Crystal, Symmetry, Theory, Result
Cs2LiLaBi2, P-4m2, r2SCAN, formation energy -0.81 eV/atom
MoBr3, R-3c, r2SCAN+rVV10, largest altermagnetic splitting 0.15 eV; mean altermagnetic splitting 0.033 eV; lead of the best altermagnetic order over the best other 9.8 meV per magnetic atom